Relaxed structures from a DFT study of CuI adsorbed on Al/Cu-terminated η2-CuAl(001) (axes b < c < a)

They can include metastable forms and reference structures, such as a clean host or a free molecule. Learned potentials proposed many of the starting structures, and made any amorphous part.

A slab (Al60Cu56I), relaxed in rev-vdW-DF2 with the first 80 atoms held:
117
Lattice="11.861 0 0 -5.7262 10.3872 0 0 0 27.5" pbc="T T F"
Al 3.222 1.439 6
Cu 5.719 1.651 6.026
Al -0.295 3.516 6
Cu 2.202 3.728 6.026
Al 8.048 5.594 6
Cu -1.315 5.806 6.026
Al 4.531 7.671 6
Cu 7.028 7.883 6.026
Al 1.013 9.749 6
Cu 3.511 9.961 6.026
Al 8.217 1.863 6.053
Al 4.699 3.94 6.053
Al 1.182 6.018 6.053
Al -2.335 8.095 6.053
Al 6.008 10.173 6.053
Cu 1.074 1.818 7.314
Cu 9.417 3.895 7.314
Cu 5.9 5.973 7.314
Cu 2.382 8.05 7.314
Cu -1.135 10.128 7.314
Cu 10.333 1.429 7.399
Cu 6.815 3.507 7.399
Cu 3.298 5.584 7.399
Cu -0.219 7.662 7.399
Cu -3.737 9.739 7.399
Al 5.745 1.694 8.638
Al 2.228 3.772 8.638
Al -1.29 5.849 8.638
Al 7.054 7.926 8.638
Al 3.536 10.004 8.638
Al 2.954 0.985 8.86
Al -0.563 3.063 8.86
Al 7.78 5.14 8.86
Al 4.263 7.217 8.86
Al 0.745 9.295 8.86
Al 0.163 0.276 9.083
Al 8.507 2.353 9.083
Al 4.989 4.431 9.083
Al 1.472 6.508 9.083
Al -2.046 8.586 9.083
Cu 7.436 0.541 10.321
Cu 3.919 2.618 10.321
Cu 0.401 4.696 10.321
Cu -3.116 6.773 10.321
Cu 5.227 8.851 10.321
Cu 4.834 0.152 10.406
Cu 1.317 2.229 10.406
Cu -2.201 4.307 10.406
Cu 6.143 6.384 10.406
Cu 2.625 8.462 10.406
Al 9.552 0.107 11.668
Cu 0.189 0.319 11.694
Al 2.686 0.531 11.72
Al 6.035 2.185 11.668
Cu 8.532 2.397 11.694
Al -0.832 2.608 11.72
Al 2.517 4.262 11.668
Cu 5.015 4.474 11.694
Al 7.512 4.686 11.72
Al -1 6.34 11.668
Cu 1.497 6.551 11.694
Al 3.995 6.763 11.72
Al -4.518 8.417 11.668
Cu -2.02 8.629 11.694
Al 0.477 8.841 11.72
Cu 7.404 0.486 12.982
Cu 3.886 2.564 12.982
Cu 0.369 4.641 12.982
Cu -3.148 6.718 12.982
Cu 5.195 8.796 12.982
Cu 4.802 0.097 13.067
Cu 1.284 2.175 13.067
Cu -2.233 4.252 13.067
Cu 6.111 6.33 13.067
Cu 2.593 8.407 13.067
Al 0.214 0.362 14.305
Al 8.557 2.44 14.305
Al 5.04 4.517 14.305
Al 1.523 6.595 14.305
Al -1.995 8.672 14.305
Al 2.266 3.837 14.526
Al -1.25 5.917 14.531
Al 7.093 7.992 14.526
Al 5.762 1.744 14.57
Al 3.572 10.042 14.57
Al 2.965 1.036 14.745
Al -0.536 3.113 14.749
Al 7.811 5.189 14.749
Al 4.302 7.252 14.745
Al 0.776 9.347 14.775
Cu 7.681 0.955 16.076
Cu 10.22 1.321 16.08
Cu 6.775 3.356 16.08
Cu 3.221 5.437 16.066
Cu -0.299 7.526 16.084
Cu -3.828 9.6 16.066
Cu 4.183 3.055 16.178
Cu 0.657 5.137 16.168
Cu -2.854 7.21 16.168
Cu 5.482 9.292 16.178
Al 0.563 0.991 17.123
Al 5.422 5.126 17.123
Al 1.909 7.23 17.115
Al -1.625 9.317 17.115
Cu 3.03 1.142 17.244
Cu -0.478 3.217 17.244
Cu 7.874 5.29 17.244
Cu 4.364 7.359 17.244
Al 1.992 3.386 17.297
Al -1.546 5.416 17.275
Al 6.829 7.534 17.297
Cu 0.832 9.441 17.306
Al 5.494 1.354 17.418
Al 3.359 9.62 17.418
Al 8.883 2.991 17.463
Cu 7.626 0.862 18.593
I 8.61 2.528 20.195

A slab (Al60Cu56I), relaxed in rev-vdW-DF2 with the first 80 atoms held:
117
Lattice="11.861 0 0 -5.7262 10.3872 0 0 0 27.5" pbc="T T F"
Al 3.222 1.439 6
Cu 5.719 1.651 6.026
Al -0.295 3.516 6
Cu 2.202 3.728 6.026
Al 8.048 5.594 6
Cu -1.315 5.806 6.026
Al 4.531 7.671 6
Cu 7.028 7.883 6.026
Al 1.013 9.749 6
Cu 3.511 9.961 6.026
Al 8.217 1.863 6.053
Al 4.699 3.94 6.053
Al 1.182 6.018 6.053
Al -2.335 8.095 6.053
Al 6.008 10.173 6.053
Cu 1.074 1.818 7.314
Cu 9.417 3.895 7.314
Cu 5.9 5.973 7.314
Cu 2.382 8.05 7.314
Cu -1.135 10.128 7.314
Cu 10.333 1.429 7.399
Cu 6.815 3.507 7.399
Cu 3.298 5.584 7.399
Cu -0.219 7.662 7.399
Cu -3.737 9.739 7.399
Al 5.745 1.694 8.638
Al 2.228 3.772 8.638
Al -1.29 5.849 8.638
Al 7.054 7.926 8.638
Al 3.536 10.004 8.638
Al 2.954 0.985 8.86
Al -0.563 3.063 8.86
Al 7.78 5.14 8.86
Al 4.263 7.217 8.86
Al 0.745 9.295 8.86
Al 0.163 0.276 9.083
Al 8.507 2.353 9.083
Al 4.989 4.431 9.083
Al 1.472 6.508 9.083
Al -2.046 8.586 9.083
Cu 7.436 0.541 10.321
Cu 3.919 2.618 10.321
Cu 0.401 4.696 10.321
Cu -3.116 6.773 10.321
Cu 5.227 8.851 10.321
Cu 4.834 0.152 10.406
Cu 1.317 2.229 10.406
Cu -2.201 4.307 10.406
Cu 6.143 6.384 10.406
Cu 2.625 8.462 10.406
Al 9.552 0.107 11.668
Cu 0.189 0.319 11.694
Al 2.686 0.531 11.72
Al 6.035 2.185 11.668
Cu 8.532 2.397 11.694
Al -0.832 2.608 11.72
Al 2.517 4.262 11.668
Cu 5.015 4.474 11.694
Al 7.512 4.686 11.72
Al -1 6.34 11.668
Cu 1.497 6.551 11.694
Al 3.995 6.763 11.72
Al -4.518 8.417 11.668
Cu -2.02 8.629 11.694
Al 0.477 8.841 11.72
Cu 7.404 0.486 12.982
Cu 3.886 2.564 12.982
Cu 0.369 4.641 12.982
Cu -3.148 6.718 12.982
Cu 5.195 8.796 12.982
Cu 4.802 0.097 13.067
Cu 1.284 2.175 13.067
Cu -2.233 4.252 13.067
Cu 6.111 6.33 13.067
Cu 2.593 8.407 13.067
Al 0.214 0.362 14.305
Al 8.557 2.44 14.305
Al 5.04 4.517 14.305
Al 1.523 6.595 14.305
Al -1.995 8.672 14.305
Al 5.789 1.765 14.532
Al 2.265 3.835 14.536
Al 3.576 10.07 14.533
Al -1.244 5.887 14.551
Al 7.069 7.968 14.573
Al -0.52 3.087 14.733
Al 4.262 7.269 14.742
Al 0.768 9.352 14.749
Al 3.004 1.034 14.758
Al 7.786 5.189 14.754
Cu -0.316 7.535 16.044
Cu -3.802 9.61 16.039
Cu 10.246 1.292 16.068
Cu 6.74 3.37 16.081
Cu 3.213 5.444 16.07
Cu -2.861 7.16 16.065
Cu 7.693 0.986 16.184
Cu 4.179 3.056 16.185
Cu 0.651 5.14 16.177
Cu 5.493 9.292 16.191
Al 0.586 0.987 17.115
Al 8.949 3.093 17.139
Al 5.422 5.162 17.11
Al 1.875 7.218 17.126
Cu -0.461 3.211 17.231
Cu 4.343 7.373 17.247
Cu 0.819 9.445 17.246
Cu 3.041 1.131 17.26
Al 5.494 1.272 17.288
Al 1.999 3.392 17.314
Cu 7.884 5.294 17.282
Al -1.682 9.219 17.306
Al 3.296 9.612 17.302
Al 6.811 7.581 17.41
Al -1.435 5.478 17.505
Cu -2.925 7.287 18.551
I -1.079 6.43 20.108
